DFT results

| Compound | Space group | Theory | Result |
|---|---|---|---|
| orthorhombic Bi2La3S | No. 71 | HSE06 | volume 33 Å³ per atom |
| Cu3Au-type Ir3Ti | - | LDA | lowest zone-center optical phonon frequency (negative if imaginary) 134.9 cm⁻¹ |
| rhombohedral BaCuZn2 | No. 166 | LDA | heat of formation -0.1 eV atom⁻¹ |
| tetragonal CoPRh | No. 129 | PBEsol | heat of formation -0.7 eV atom⁻¹ |